Calculated properties

HSE06 on r2SCAN geometries predicts that an In atom (bonded to 6 O; 3.96 Å from the defect) at interstitial H (charge -1; as a hydroxyl; nearest metals Ga at 2.3 Å, In at 2.8 Å, In at 2.9 Å, In at 3.2 Å and In at 3.3 Å) in InGaZnO$_4$ with an amorphous structure (remark: such values missed their lab check, which had only other elements; a learned potential made the glass; it may ionize in a larger cell; metals trap two of the electrons, and in HSE06 such forms are almost never as stable as charge +1) has a ¹¹⁵In C_Q of 140 MHz.
ωB97M-V//r2SCAN+rVV10 gives the reaction Mo(CO)6 → Mo(CO)5* + CO at a full inhibitor layer of (dimethylamino)trimethylsilane (bound by SiMe3(NMe2) + H* → SiC3H9* + C2H7N; 2.8 per nm²) on amorphous SiO2 with 4.1 OH per nm² (1.45 nm² cell) (remark: not checked against measurements; one patch of a glass that a learned potential made; the slab has a lower form) a ΔE$_{TS}$ (vs. separated reactants) of 1.33 eV, an E$_a$ from the adsorbed state of 1.93 eV, an E$_{TS}$(inhibited) − E$_{TS}$(uninhibited), each at its best site of 1.12 eV, an E(adsorbed products) − E(separated reactants) of 0.72 eV and an overall energy change of reaction from isolated reactants to isolated products of 0.73 eV.
rev-vdW-DF2//r2SCAN+rVV10 predicts that the removal of one surface atom as SiCl3(g) on monolayer Cl-terminated Si(111) (one Cl per top Si atom) after uptake of a further 6.9 Cl atoms per nm² (simulation cell with a 1.15 nm² cross-section parallel to the surface) (remark: not checked against measurements; a rebuilt layer, which a real surface needn't reach; an upper bound) has an E$_{removal}$ (easiest site found, any ligands from the surface) of 1.85 eV.
DFT-PBEsol gives Ru(0001)-supported Ir3 cluster (before reaction with the surface) (remark: the same calculation in r2SCAN+rVV10 missed its lab check) an energy of the heaped or upright form less the flat-lying form of 1.77 eV.
rev-vdW-DF2 on r2SCAN+rVV10 geometries predicts that a single Mg atom on free-standing graphene with a divacancy co-doped by N and O alternating over its 4 rim sites (remark: the same calculation in r2SCAN+rVV10 missed its lab check) has a binding energy at the global-minimum site with respect to the free atom, positive if bound of 2.85 eV and a most favorable site energy, adatom on the perfect sheet as reference of -2.70 eV.
DFT (r2SCAN) predicts that In on Al's site at the threading mixed (a+c) dislocation in AlN (P6$_3$mc) (1/3⟨11-23⟩(1$\bar{1}$00) slip system, dislocation line along [0001], lowest-energy core configuration found, 1 defect per 10.0 Å of dislocation length) (remark: not checked against measurements) has a Fermi level above the bulk VBM at which the defect at the core changes between charge states 0 and -1 of 3.02 eV and a Fermi level above the bulk VBM at which the defect at the core changes between charge states -1 and -2 of 3.05 eV.
RPBE gives a 6-atom Pt cluster on bare θ-TaN(0001), ending in Ta (lowest form found, unreacted with the surface) (remark: the same calculation in r2SCAN+rVV10 missed its lab check; a larger cell may hold a lower, longer shape) an energy gain per atom on clustering of isolated adatoms (positive if clustering is favorable) of -0.26 eV, an energy required to detach a single atom from the cluster onto the bare surface as an isolated adatom of -0.95 eV, a formation energy per atom with respect to bulk metal of -1.41 eV, a mean adsorption energy per atom relative to free atoms (positive = exothermic) of 6.24 eV, a fragmentation energy into adsorbed clusters of 4 and 2 atoms of -0.86 eV and a fragmentation energy into adsorbed clusters of 3 and 3 atoms of -0.89 eV.
DFT (r2SCAN) gives an extra K atom in amorphous ZrO2 (charge +1, mean over cells) (remark: a learned potential made the glass) a Bader net charge q$_B$ of K at the top of the migration barrier of 0.79 e, a total magnetisation at the diffusion saddle point of 0 μB, a K nearest-neighbor distance at the top of the migration barrier of 2.38 angstrom and a strain energy of the glass at the transition state of migration of 3.71 eV.
LAK on r2SCAN geometries predicts that an O atom (bonded to 3 In; 3.91 Å from the defect) at interstitial H (charge +1; as a hydroxyl; nearest metals In at 2.5 Å, In at 2.5 Å, In at 2.6 Å, In at 2.7 Å and In at 2.8 Å) in In$_2$O$_3$ with an amorphous structure (remark: such values missed their lab check; a learned potential made the glass) has a ¹⁷O C_Q of 4.88 MHz.
HSE06 on r2SCAN geometries gives crystalline SiGe (F-43m) containing 6.25 B_Si impurities per hundred Si sites (1.5×10²¹ cm⁻³) (ordered alloy, neutral dopants in a periodic supercell, undoped r2SCAN lattice parameters, without SOC) (remark: not checked against measurements) a Fermi level penetration into the valence band (rigid bands of the pure host, same hole density) of 0.446 eV and a DOS at the Fermi level in the rigid-band approximation (undoped host, same hole density) of 5.4e+21 per eV per cm³.
r2SCAN+rVV10 gives the etch step *AlI + *I → AlI2(g) (the Al is an adatom, and takes I from the terrace) on Al(111) whose terrace holds 3.6 I atoms per nm² (simulation cell with a 1.10 nm² cross-section parallel to the surface) (remark: not checked against measurements; another form of the site takes a further ligand with no barrier; other bonds change too; the open-shell product is less sure) a reaction energy with the separated products as the final state of 2.22 eV.
rev-vdW-DF2 predicts that Mn in place of one Cu atom 4.1 Å below the Cu(111) surface has a Mn height above the topmost atoms of the clean surface of -4.12 angstrom, an off-center displacement of Mn of 0.02 angstrom, a Mn–Cu NN distance of 2.56 angstrom, a partial charge on Mn from Bader analysis of 0.54 e, a change in the slab's magnetic moment of 3.7 μB and a max. host atom displacement of 0.04 angstrom.
r2SCAN+rVV10 gives MoCl5 adsorbed on a full inhibitor layer of hexafluoroacetylacetone (enol) (bound by Hhfac → C5HO2F6* + ½ H2; 2.0 per nm²), less one molecule per cell, on W (110), bare (cell footprint 1.48 nm²) (remark: not checked against measurements) an adsorption energy for molecular (undissociated) adsorption, negative if favourable of -5.75 eV.
r2SCAN on r2SCAN+rVV10 geometries gives a surface Zr atom (bonded to 6 O; 1.4 Å below the adsorbate-free surface's top heavy atom) beside intact adsorbed SiMe3(NMe2) on OH-terminated m-ZrO$_2$($\bar{1}$11) (4.5 bridging OH nm⁻²) (adsorbate coverage of 0.75 per nm²) (remark: a bond of the surface opens) an initial-state Bader charge of Zr (no core hole) of 2.64 e and a Bader atomic charge q(Zr) in the core-hole final state, hole charge counted of 2.68 e.
harmonic transition-state theory on optB88-vdW//rev-vdW-DF2 gives the reaction SiHCl* → SiH* + Cl* on Mo(111) (remark: the same calculation in rev-vdW-DF2 missed its lab check on barriers; no saddle, as the path falls straight to the products; a reactant or product has no intact minimum) a log₁₀(k_−1/s⁻¹), reverse step, per site with θ = 1 for each reacting adsorbate, T = 300 °C of -1.3.
r2SCAN+rVV10 on rescaled rev-vdW-DF2 geometries gives a substitutional Ge atom in the top layer of Ta(110) (remark: the same calculation in rev-vdW-DF2 missed its lab check on pure metals) a substitution energy of Ge for Ta relative to bulk Ge and bulk Ta of -1.43 eV and an E$_{seg}$ (vs. equivalent site 4.6 Å deep, negative when this site is preferred) of -0.92 eV.
PBEsol on HSE06 geometries predicts that N on O's site next to N on O's site in wurtzite ZnO (P63mc) (charge +1, spin 1/2, about C1 symmetry, nucleus: Zn with 3 O at 1.95 to 2.00 Å and 1 Zn at 2.57 Å, 5.25 Å from the atom with the most spin) (remark: this charge is never the stable one; the isotropic part lacks core polarization) has a ⁶⁷Zn Fermi contact parameter a of 36.4 MHz and an axial hyperfine parameter b(⁶⁷Zn) (where A∥ = a + 2b) of 0.56 MHz.
DFT-PBEsol predicts that Sc-doped polar orthorhombic Hf$_{0.5}$Zr$_{0.5}$O$_2$ (Pca2₁) with Sc on 12.5% of cation sites and charge-compensating vacancies on 3.12% of O sites (film orientation (111), biaxial strain +2%, alloy model: one Hf$_{14}$Zr$_{14}$Sc$_4$O$_{62}$ SQS, domain state: single, tensor axes: 1 = long axis, 3 = P direction from the fluorite reference) (remark: not checked against measurements; the polar phase is strongly distorted; functionals disagree widely) has an out-of-plane d$_{33}$,f of a substrate-clamped film of 8.03 pm/V.
RPBE ΔSCF on r2SCAN+rVV10 geometries predicts that an O atom (bonded to H and O, and to Ir of the surface; donating an H bond to O) of intact adsorbed H2O2 on Ir(111), with a quarter layer of O in fcc hollows (2×2) (coverage 0.98 per nm²) (remark: not checked against measurements; at best metastable, as a reacted form is lower) has a ΔBE(O 1s) vs. O bonded to H and O in H$_2$O$_2$(g), adsorbate-free work function added of -2.24 eV.
r2SCAN-D4//ωB97X-D3(BJ) predicts that the gas-phase dissociative electron attachment e⁻ + Ti(NH2)(NMe2)2 → Ti(NH2)(NMe2) + NMe2⁻ (remark: not checked against measurements; a structure keeps a stray imaginary mode) has a thermodynamic threshold (T = 0 K) of 3.04 eV.
DFT (r2SCAN) gives O at an interstitial site in amorphous In-Ga oxide (In:Ga = 1:1 at. ratio) (charge -1, with O bonded to Ga at 1.94 Å, Ga at 2.03 Å, In at 2.42 Å, In at 2.47 Å) (remark: a learned potential made the glass) a net atomic charge of that O from Bader analysis of -1.07 e.
optB86b-vdW on r2SCAN geometries gives vacancy-assisted Sn migration in WSi$_2$ (I4/mmm) (substitutional on the Si site, paired with a Si vacancy, chemical potentials limited by the elemental phases or spontaneous vacancy formation, competing compounds neglected) (remark: the same calculation in r2SCAN missed its lab check; may not be converged with the cell's size; diffusion in real samples may be far faster) a diffusion activation energy at the equilibrium vacancy concentration under W-rich conditions of 1.81 eV and a diffusion activation energy at the equilibrium vacancy concentration under Si-rich conditions of 2.27 eV.
r2SCAN on HSE06 geometries gives an O vacancy (VO) in θ-Al$_2$O$_3$ (C2/m) (charge -1, spin 1/2, on the O site with 3 Al at a mean 1.79 Å, about Cs symmetry, nucleus: Al with 3 O at 1.81 to 1.88 Å and 1 Al at 2.46 Å, 3.04 Å from the atom with the most spin, mean of 2 alike) an e²qQ/h of ²⁷Al of -12.9 MHz and a net spin within the atom's Voronoi cell of 0.186 electrons.
r2SCAN on r2SCAN+rVV10 geometries predicts that one He atom in a-C:H (36 at.% H, C$_{96}$H$_{54}$) (most stable site in a single supercell, center 2.92 Å from the nearest unperturbed host atom, shortest guest–host distance d(He–H) = 2.92 Å) (remark: not checked against measurements; the glass is a bond-switching model) has a solution energy E$_{sol}$ (gas-phase reference, negative = bound) of 0.00 eV.